DFT results

## H interstitial near the Ge(001) interface with HfO<sub>2</sub>, 3.9 Å into Ge from interface 1, upper Ge(001)/HfO<sub>2</sub> interface, 1 Ge bonds at q = +1, 1 Ge bonds at q = -1
HSE06 results
remark: one site in one model; one charge is only metastable; includes a wider rearrangement of the stack; not converged with the cell's size; its depth differs with its charge; this method missed its lab check; includes rebonding
defect level for the vertical transition from charge 0 to +1, measured from the germanium valence band edge: 0.32 eV
reorganization energy in the final charge state, q = 0 → +1: 2.62 eV
1D configuration coordinate offset ΔQ, charge states +1/0: 34.2 amu^½ Å

## single Ge vacancy in the near-interface region of GeO<sub>2</sub> on (001)-oriented Ge, 8.4 Å into the Ge from interface 2, at a site bonded to 4 Ge
HSE06 results
remark: one site in one model; one charge is only metastable; not converged with the cell's size; this method missed its lab check
defect level for the vertical transition from charge +1 to 0, measured from the germanium valence band edge: -0.20 eV
reorganization energy in the final charge state, q = +1 → 0: 0.14 eV
1D configuration coordinate offset ΔQ, charge states +1/0: 4.5 amu^½ Å